Computed values

According to r2SCAN, an In atom (bonded to 6 O at 2.05 to 2.42 Å) in amorphous InGaZnO4 with a low mass density of 5.24 g cm⁻³ (sample 5, generated by quenching, no defect introduced) (remark: such values missed their lab check, which had only other elements; a learned potential made the glass) has a QCC C_Q for In-115 of -270 MHz and an asymmetry η_Q of the quadrupole coupling tensor of 0.63.